First-principles data

DFT-r2SCAN predicts that HfSn2SiO8 in Immm has a formation energy of -2.54 eV per atom.
DFT-HSE06 gives Al4Si2SeS in I-42m an atomic volume of 22.5 A^3/atom.